DFT results

- Si(110) with a single hydrogen atom chemisorbed on each first-layer silicon atom, etch step H2O2(g) → H2O (near the surface, with no covalent bond to it) + O (on the site's own Si and its neighbour Si), with the surface's Si-Si parted (the first reaction of H2O2 near the Si-Si back bond of (*Si)(*SiH)2SiF), supercell cross-section 1.25 nm²: r2SCAN+rVV10 (remark: a structure isn't fully relaxed) TS bond distance of the O–O bond cleaved in the reaction 1.75 angstrom, lower limit of the transition-state imaginary vibrational frequency 500 cm^-1
- H-terminated diamond(100)-(2×1) with one H per dimer atom, etch step H2O2(g) → H2O (near the surface, with no covalent bond to it) + O (on a further C and a further H), with the surface's C-H parted (the first reaction of H2O2 near the C-C dimer bond of (*C)2(*CH)CH), 1.01 nm^2 surface supercell: r2SCAN+rVV10 O-O distance at the transition state, a bond that the reaction breaks 2.04 angstrom, lower limit of the imaginary vibrational frequency at the transition state 676 cm^-1